Within r²SCAN, hafnium zirconate (space group P-4m2, #115) (+1.5% biaxial strain in the (100) plane) is found to have a lowest zone-centre optic mode frequency (negative when imaginary) of -53.34 cm-1, an ε_∞ (isotropic average) of 4.870 and a long-wavelength refractive index n_∞ averaged over polarisation directions of 2.207.